Simulation summary

With PBEsol (partly with r²SCAN force constants) + T-matrix and Boltzmann transport, we obtain for Au on Si's site in 3C-SiC (F-43m) (neutral, 3 unpaired electrons) (remark: the same calculation in r2SCAN missed its lab check; leaves out scattering by the defect's spin or reorientation; from a small supercell, whose images affect the defect strongly) a κ_L at 300 K with 1 × 10¹⁷ defects/cm³ of 479 W/(m·K), a phonon thermal conductivity at 300 K and a defect density of 1 × 10¹⁸ cm⁻³ of 458 W/(m·K), a lattice thermal conductivity κ_l (300 K, 1e19 defects/cm³) of 363 W/(m·K) and a phonon thermal conductivity at 300 K and a defect density of 1 × 10²⁰ cm⁻³ of 161 W/(m·K).
Calculations on interstitial Na in diamond cubic Si (Fd-3m) (charge +1, no free-carrier scattering, 1e20 defects/cm³) with HSE06 (partly with r²SCAN force constants) + T-matrix and Boltzmann transport (remark: the same calculation in r2SCAN missed its lab check on dopants that give free carriers) yield a lattice thermal conductivity at 300 K with a boundary scattering length of 20 nm of 13.7 W/(m·K), a lattice thermal conductivity at 300 K with a boundary scattering length of 100 nm of 29.0 W/(m·K) and a lattice thermal conductivity at 300 K with a boundary scattering length of 1000 nm of 57.0 W/(m·K).
With r²SCAN + T-matrix and Boltzmann transport, we obtain for Pb on Mg's site in MgO (Fm-3m) (neutral, 1e20 defects/cm³) (remark: this method missed its lab check) a lattice thermal conductivity at 300 K with a boundary scattering length of 20 nm of 15.6 W/(m·K), a lattice thermal conductivity at 300 K with a boundary scattering length of 100 nm of 22.8 W/(m·K) and a lattice thermal conductivity at 300 K with a boundary scattering length of 1000 nm of 28.2 W/(m·K).
With PBEsol (partly with r²SCAN force constants) + T-matrix and Boltzmann transport, we obtain for Zn on Ga's site in β-Ga2O3 (C2/m) (tetrahedral Ga site, charge -1, no free-carrier scattering, 1e20 defects/cm³, averaged over directions) (remark: the same calculation in r2SCAN missed its lab check on dopants that give free carriers) a phonon thermal conductivity at 300 K with the defect's mass mismatch but unchanged force constants of 17.0 W/(m·K).
With HSE06 (partly with r²SCAN force constants) + T-matrix and Boltzmann transport, we obtain for a phosphorus atom occupying a zinc lattice site in ZnInGaO₄ (IGZO) (R3m) (modeled as ordered, q = +3 defects at 1E20/cm³, no phonon scattering by electrons or holes) (remark: the same calculation in r2SCAN missed its lab check on dopants that give free carriers; the defect's scattering is probably a little low; the real, disordered material conducts heat much less well) a κ_lat perpendicular to c at 300 K of 18.6 W/(m·K) and a lattice thermal conductivity along the c axis at 300 K of 13.2 W/(m·K).
Calculations on an iodine substitutional in C (carbon) (Fd3̄m) (q = +1, without phonon-carrier scattering) with r²SCAN + T-matrix and Boltzmann transport (remark: this method missed its lab check on dopants that give free carriers) yield a κ_L at 300 K with 1 × 10¹⁷ defects/cm³ of 2300 W/(m·K), a phonon thermal conductivity at 300 K and a defect density of 1 × 10¹⁸ cm⁻³ of 2070 W/(m·K), a lattice thermal conductivity κ_l (300 K, 1e19 defects/cm³) of 1230 W/(m·K) and a phonon thermal conductivity at 300 K and a defect density of 1 × 10²⁰ cm⁻³ of 347 W/(m·K).
With PBEsol (partly with r²SCAN force constants) + T-matrix and Boltzmann transport, we obtain for a tin atom occupying an indium lattice site in bixbyite diindium trioxide (In position of site symmetry S₆, defect charge +1, defect density 1E20/cm³, electron-phonon scattering not included) (remark: the same calculation in r2SCAN missed its lab check on dopants that give free carriers; the defect's scattering is probably a little low) a lattice thermal conductivity at 300 K with a boundary scattering length of 20 nm of 3.58 W/(m·K), a lattice thermal conductivity at 300 K with a boundary scattering length of 100 nm of 6.03 W/(m·K) and a lattice thermal conductivity at 300 K with a boundary scattering length of 1000 nm of 10.1 W/(m·K).
With PBEsol (partly with r²SCAN force constants) + T-matrix and Boltzmann transport, we obtain for Sb on Ga's site in zinc-blende GaP (F-43m) (charge +2, no free-carrier scattering) (remark: the same calculation in r2SCAN missed its lab check on dopants that give free carriers; the defect's scattering is probably a little low) a κ_L at 300 K with 1 × 10¹⁷ defects/cm³ of 96.8 W/(m·K), a phonon thermal conductivity at 300 K and a defect density of 1 × 10¹⁸ cm⁻³ of 95.7 W/(m·K), a lattice thermal conductivity κ_l (300 K, 1e19 defects/cm³) of 86.3 W/(m·K), a phonon thermal conductivity at 300 K and a defect density of 1 × 10²⁰ cm⁻³ of 53.6 W/(m·K) and a phonon heat conductivity for 1 × 10²¹ defects per cubic centimeter at 300 K of 22.6 W/(m·K).